Computed values

1. bare AlN(10-10), band of the C-H stretch of CH3 bonded to N (the 6th highest in wavenumber of 6 such; one mode per cell) at the reacting site after the step Hf(NMe2)4 → Hf(NMe2)3* + NMe2*, 0.9 nm² per periodic cell: HSE06-D3(BJ) (remark: not checked against measurements; this method's intensities are noisy here, and weak ones by twofold or more; the product may have lower forms) IIR per cell (E ⊥ surface) 34 km/mol
2. Ge(110) covered with hydrogen except at the reacting site, band of the Ge-H stretch of GeH bonded to three Ge (2 modes per cell) beside the reacting site before the step B2H6(g) → BH3* + BH3(g) (at two bonded surface atoms (bare Ge and bare Ge)), 1.4 nm² per periodic cell: r2SCAN+rVV10 (remark: not checked against measurements) IIR per cell (E ⊥ surface) 32 km/mol
3. hydroxylated α-cristobalite SiO2(101) (single silanols, 4.9 OH/nm²), band of the Si-O stretch of OH bonded to Si (mixed with the motion of the slab's own bonds; 2 modes per cell) at the reacting site before the step O-HfI3* + H2S → O-HfI2(SH)* + HI (earlier: HfI4 binds at O-H and loses I as HI), 1.6 nm² per periodic cell: r2SCAN+rVV10 (remark: not checked against measurements) IIR per cell (E ⊥ surface) 21 km/mol
4. OH-terminated amorphous InGaZnO4 (6.9 OH nm⁻²), band of the Ga-O stretch of O bonded to Ga and Ti (mixed with the Ti-O stretch of OH bonded to Ga and Ti; Ti-Cl stretch of Cl bonded to Ti; one mode per cell) at the reacting site after the step O-H* + TiCl4 → O-TiCl3* + HCl, 1.2 nm² per periodic cell: DFT-PBEsol (remark: not checked against measurements; one small patch, and a learned potential made the glass; the product may have lower forms; rough, from few k-points) infrared intensity per cell, sum of the two in-plane polarizations 32 km/mol
5. bare Mo(110), band of the umbrella of CH3 bonded to In (one mode per cell) at the reacting site after the step InMe3 → InMe2* + Me*, 1.1 nm² cell: r2SCAN+rVV10 (remark: not checked against measurements; the product may have lower forms) IIR per cell (E ⊥ surface) 0.0 km/mol
6. bare Si(001) slab with the (2×1) reconstruction, band of the symmetric Ge-H stretch of GeH2 bonded to Ge (one mode per cell) at the reacting site after the step Ge2H6(g) → Ge2H5* + H* (at neighbouring atoms of two dimers in one row (bare Si and bare Ge)), 2.4 nm² per periodic cell: r2SCAN+rVV10 (remark: not checked against measurements; the product may have lower forms) IIR per cell (E ⊥ surface) 22 km/mol
7. β-Si3N4(0001) surface terminated with 6.0 NH2 and 6.0 NH per nm², band of the Si-N stretch of NH2 bonded to Hf and Si (mixed with the motion of the slab's own bonds; 5 modes per cell) at the reacting site before the step N-HfCl3* + NH3 → N-HfCl2(NH2)* + HCl (earlier: HfCl4 binds at N-H and loses Cl as HCl), 1.5 nm² per periodic cell: rev-vdW-DF2 (remark: not checked against measurements) IIR per cell (E ⊥ surface) 130 km/mol
8. hydroxylated bixbyite In2O3(111), with 3.4 bridging OH per nm², band of the symmetric Mo-O stretch of O bonded to In and Mo (one mode per cell) at the reacting site after the step O-H* + MoO2Cl2 → O-MoO2Cl* + HCl, 1.8 nm² cell: DFT-PBEsol (remark: not checked against measurements; noisy force constants; the product may have lower forms; rough, from few k-points) infrared intensity per cell, sum of the two in-plane polarizations 14 km/mol
9. bare Ir(111), band of the symmetric N-C stretch of CH3 bonded to N (one mode per cell) at the reacting site before the step SiMe3* → SiMe2* + Me* (earlier: SiMe3(NMe2) dissociates at its bond to NMe2), 1.0 nm² cell: r2SCAN+rVV10 (remark: not checked against measurements) IIR per cell (E ⊥ surface) 3.9 km/mol
10. bare Ru(0001), band of the bend of CH bonded to two C and Ru (mixed with the C-C stretch of CH bonded to two C and Ru; the 5th highest in wavenumber of 7 such; one mode per cell) at the reacting site after the step RuCp2 → Ru(C5H5)* + C5H5*, 1.0 nm² cell: DFT-PBEsol (remark: not checked against measurements; the product may have lower forms) IIR per cell (E ⊥ surface) 0.0 km/mol
11. hydroxylated α-Al2O3(0001), with 15.3 bridging OH per nm², band of the umbrella of CH3 bonded to C (one mode per cell) at the reacting site after the step O-SiMe3* + ZnEt2 → O-ZnEt* + SiMe3Et (earlier: SiMe3(NMe2) binds at O-H and loses NMe2 as HNMe2), 1.4 nm² cell: rev-vdW-DF2 (remark: not checked against measurements; the product may have lower forms) IIR per cell (E ⊥ surface) 1.0 km/mol
12. (-111) facet of monoclinic HfO2 hydroxylated to 2.3 terminal and 2.3 bridging OH sites per nm², band of the Hf-O stretch of OH bonded to Hf (mixed with the torsion of OH bonded to Hf; one mode per cell) at the reacting site before the step O-H* + InMe3 → O-InMe2* + CH4, 1.3 nm² per periodic cell: DFT-PBEsol (remark: not checked against measurements; rough, from few k-points) infrared intensity per cell, sum of the two in-plane polarizations 26 km/mol
13. zincblende ZnS(110) surface with one H2S adsorbed per surface Zn atom and 1/3 of the molecules dissociated to SH + H, band of the rock of CH3 bonded to Si (mixed with the antisymmetric Si-C stretch of CH3 bonded to Si; the 3rd highest in wavenumber of 3 such; 2 modes per cell) at the reacting site after the step S-H* + SiMe3(NMe2) → S-SiMe3* + HNMe2, 1.2 nm² per periodic cell: rev-vdW-DF2 (remark: not checked against measurements; the product may have lower forms) IIR per cell (E ⊥ surface) 0.2 km/mol
14. clean Si0.5Ge0.5(001)-2×1, band of the antisymmetric Ge-H stretch of GeH3 bonded to Si (one mode per cell) at the reacting site after the step GeH4(g) → GeH3* + H* (at the two atoms of one dimer (bare Si and bare Si)), 2.5 nm² cell: rev-vdW-DF2 (remark: not checked against measurements; the product may have lower forms) IIR per cell (E ⊥ surface) 1.4 km/mol
15. pristine Cu(111), band of the bend of CH bonded to two C and Cu (the 7th highest in wavenumber of 8 such; 2 modes per cell) at the reacting site after the step RuCp2 → Ru(C5H5)* + C5H5*, 0.9 nm² per periodic cell: rev-vdW-DF2 (remark: not checked against measurements; the product may have lower forms) IIR per cell (E ⊥ surface) 23 km/mol
16. pristine Co(0001), band of the symmetric Co-O stretch of O bonded to two Co and Mo (one mode per cell) at the reacting site after the step MoO2Cl2 → MoO2Cl* + Cl*, 0.8 nm² per periodic cell: r2SCAN+rVV10 (remark: not checked against measurements; the product may have lower forms) IIR per cell (E ⊥ surface) 1.4 km/mol
17. H-covered (2×2)-In0.5Ga0.5P(001), band of the P-H stretch of PH bonded to Ga, In and P (one mode per cell) at the reacting site before the step Zn(CH3)2(g) + H* → ZnCH3* + CH4(g) (at a surface P atom; with one H on each dimer), 1.3 nm² per periodic cell: rev-vdW-DF2 (remark: not checked against measurements) IIR per cell (E ⊥ surface) 2.5 km/mol
18. hydroxylated (0001) surface of hexagonal La2O3 with 10.0 OH groups per square nanometer, band of the bend of OH bonded to Hf and two La (the 2nd highest in wavenumber of 3 such; one mode per cell) at the reacting site after the step O-H* + HfCl4 → O-HfCl3* + HCl, 1.2 nm² per periodic cell: rev-vdW-DF2 (remark: not checked against measurements; one of several forms of this termination; the product may have lower forms) IIR per cell (E ⊥ surface) 3.9 km/mol